Simulation summary

TM predicts that the (110) surface of Heusler HfNi2Al (Fm-3m) (8.5 Å film) (remark: doubtful: it includes the strain energy of another functional's geometry) has a γ_surf of 2.21 J/m2. DFT (PBEsol) gives the GeInLa₂ (010) surface (Amm2) (t_film = 6.9 Å) (remark: doubtful: the cell's symmetry or starting geometry may have kept it from a lower structure) a γ_surf of 1.15 J/m2. r2SCAN+rVV10 predicts that the (010) surface of cotunnite HfO2 (Pnma) (6.6 Å film) (remark: doubtful) has a γ_surf of 1.42 J/m2. PET-OMat-S (machine-learned potential) predicts that the Co₃Cu₄ (010) surface (Imm2) (t_film = 8.9 Å) has a γ_surf of 1.97 J/m2. DFT (r2SCAN) gives the Co₇Rh₃ (110) surface (Amm2) (t_film = 3.9 Å) a γ_surf of 2.35 J/m2. MACE-MPA-0 (machine-learned potential) predicts that the TaVW₄ (110) surface (P4/mmm) (t_film = 4.4 Å) has a γ_surf of 2.98 J/m2. DFT (PBEsol) gives the Au₃CuIn (001) surface (P2₁/c) (t_film = 16.6 Å) a γ_surf of 1.08 J/m2. hybrid DFT (HSE06) predicts that the CdCl₆CsTl (112̄0) surface (P312) (t_film = 13.6 Å) has a γ_surf of 0.10 J/m2. DFT (r2SCAN) gives the Mg₄NiO₅ (100) surface (C2/m) (t_film = 8.6 Å) a γ_surf of 3.43 J/m2. HISS predicts that the GePt₂Y (110) surface (Pnma) (t_film = 7.6 Å) (remark: doubtful: it includes the strain energy of another functional's geometry) has a γ_surf of 1.40 J/m2. rev-vdW-DF2 gives the Au₄Cu (101) surface (I4/mmm) (t_film = 11.3 Å) (remark: doubtful: it includes the strain energy of another functional's geometry) a γ_surf of 1.34 J/m2. When Cu0.2Au0.8 (alloy) is measured, the mean surface energy is 1.14 J/m² (1123 K). DFT (PBEsol) predicts that the (101) surface of AgTaO3 (P4/mbm) (9.6 Å film) has a γ_surf of 0.84 J/m2.